DFT results

r2SCAN+rVV10 gives ScBr2Cl [No. 12] a bulk modulus B of 15 GPa.
DFT-r2SCAN predicts that Sr2(CN2)F2 [No. 164] has a bulk modulus B of 67 GPa.
DFT-r2SCAN gives Sc3RuSi3 [No. 62] a bulk modulus B of 127 GPa.
r2SCAN+U predicts that Nb2MoO6 [No. 13] has a bulk modulus B of 187 GPa.
DFT-r2SCAN predicts that Y2Al3Si [P6/mmm] (no spin) has a bulk modulus B of 79 GPa.
r2SCAN+U predicts that Mn5O8 [No. 12] has a bulk modulus B of 157 GPa.
DFT-r2SCAN gives Ba6Pd3Au [No. 11] a bulk modulus B of 21 GPa.
r2SCAN+U gives CaMn2SnO6 [No. 146] a bulk modulus B of 152 GPa.